r2SCAN+rVV10 predicts that the reaction Mo(CO)6 → MoC6O6(NH2)* (in which the surface's Si-N bond parts, with what it took from the surface in brackets) at a full inhibitor layer of 2,2,6,6-tetramethyl-3,5-heptanedione (enol) (bound by Hthd + NH2* → C11H19O2* + NH3; 1.7 per nm²) on a-Si$_{3}$N$_{4}$ surface bearing 4.3 NH$_{2}$ groups and 4.3 NH groups per nm² (1.16 nm² periodic slab model) (remark: not checked against measurements; from a constrained structure, not a true saddle; its edge-sharing tetrahedra may be unusually reactive; one patch of a glass that a learned potential made; the slab has a lower form) has a transition-state energy (relative to the separated reactants) of 4.12 eV, an activation barrier (from the adsorbed state) of 4.54 eV and a shift of the transition-state energy by the inhibitor (inhibited less uninhibited surface, each at its best site) of 3.12 eV.